Sr6SSe3Te2 (space group C2/m) was studied in DFT (PBEsol), where its volume per atom equals 31.3 Å^3/atom. Within r2SCAN meta-GGA, MgKSbCl6 (space group P312) is found to have a volume per atom of 29.7 Å^3/atom. BaAl3GaO7 (barium aluminum gallium oxide) (space group P63) was studied in TPSS (remark: doubtful: it includes the strain energy of another functional's geometry), where its formation enthalpy equals -2.89 eV per atom. Within r2SCAN meta-GGA, AgSrTeF(100) (space group P4/nmm) (6.4 Å film) is found to have a specific surface energy of 0.60 J m-2. Cs2SrSn2S4 (cesium strontium tin sulfide) (space group C2/m) was studied in HSE06 hybrid DFT, where its mean separation ⟨d⟩ between cesium and its 12 closest neighbors equals 3.886 Å. Within HSE06 hybrid DFT, CdSn3Te4 (cadmium tin telluride) (space group P4/mmm) is found to have an electronic density of states near the Fermi level (within about 0.4 eV) of 0.152 states/eV per atom. The (101) surface of MoFe4 (space group I4/mmm) (8.4 Å film) was studied in TASK (remark: doubtful), where its work function φ equals 3.56 eV. Within DFT (PBEsol), a neutral missing selenium atom (v_Se) in ZnNaSeH (space group R-3m) (32-atom cell, from the pure elements) is found to have a defect formation energy of 3.55 eV. Within DFT (PBEsol), Sc2Fe3Al intermetallic (space group P63/mmc) is found to have a bulk modulus K of 133 GPa. A neutral yttrium self-interstitial (Y_i) in YMn4Si2 (yttrium manganese silicide) (space group Cmmm) (28-atom cell) was studied in DFT-LDA, where its electronic density of states near the Fermi level (within about 0.4 eV) equals 0.686 states/eV per atom. Within DFT (PBEsol), a (100)-oriented surface of CaMgIn intermetallic (space group Pnma) (7.7 Å film) is found to have a theoretical band-gap energy of 0.00 eV. A (10-10)-oriented surface of Mg3PtGa3Ge2 (magnesium platinum gallium germanide) (space group P-62m) (11.7 Å film) was studied in r2SCAN meta-GGA, where its specific surface energy equals 0.80 J m-2.